DFT results

| compound | case | theory | remark | result |
|---|---|---|---|---|
| otherwise clean Ge(001)-2×1 | reaction SiHCl2* → SiHCl* + Cl* (decomposition of an adsorbed fragment; the group's Cl moves to a surface Ge atom that is bonded to its site, and its Si atom bonds to a surface Ge atom that is bonded to its site) at neighbouring atoms of two dimers in one row (Ge-SiHCl2 and Ge-H), 2.56 nm² cell | rev-vdW-DF2//r2SCAN+rVV10 | not checked against measurements; a state with two lone dangling bonds may have a lower, spin-polarized form; the reference surface relaxed to a lower form | energy of the products relative to the reactants 0.53 eV |
| CO/Rh(100) | - | optB88-vdW//rev-vdW-DF2 | the same calculation in rev-vdW-DF2 missed its lab check on binding energies | adsorption free energy in the harmonic approximation at 200 °C and 10 Pa -0.91 eV; adsorption free energy in the harmonic approximation at 300 °C and 10 Pa -0.68 eV; adsorption free energy in the harmonic approximation at 400 °C and 10 Pa -0.45 eV |